compound	space group	system	functional	remark	¹⁷⁷Hf Fermi contact hyperfine interaction [MHz]	axial part (A∥ − A_iso)/2 of the ¹⁷⁷Hf hyperfine tensor [MHz]
monoclinic HfO2	P21/c, no. 14	pair made of indium replacing hafnium and a lithium interstitial, charge -1, spin 1/2, about C1 symmetry, nucleus: Hf with 7 O at 2.04 to 2.24 Å, 3.6 Å from the atom with the most spin	DD-PBE0 on HSE06 geometries	hardly checked against measurements for such a metal; this charge is never the stable one; the orbital term is left out, and may be large; the isotropic part lacks core polarization	9.89	-0.34